Simulation summary

We ran r2SCAN on Zr3AuAl3Si2 (space group P-62m) and found that its mean Bader basin volume (Zr) is 15.2 Å³, its mean Bader basin volume (Au) is 29.9 Å³, its mean Bader basin volume (Al) is 9.4 Å³ and its mean Bader basin volume (Si) is 26.3 Å³. We ran r2SCAN on FrAsBrF₃ (space group C2/m, monoclinic) and found that its mean Bader basin volume (Fr) is 42.8 Å³, its mean Bader basin volume (As) is 15.8 Å³, its mean Bader basin volume (Br) is 41.5 Å³ and its mean Bader basin volume (F) is 15.6 Å³. We ran r2SCAN on RhPd₅ (space group P4/mmm, tetragonal) and found that its mean Bader basin volume (Rh) is 14.5 Å³ and its mean Bader basin volume (Pd) is 14.9 Å³. When GdPoCl (space group P4/nmm, tetragonal) is calculated with r2SCAN+rVV10, the mean Bader basin volume (Gd) is 18.0 Å³, the mean Bader basin volume (Po) is 39.8 Å³ and the mean Bader basin volume (Cl) is 22.9 Å³.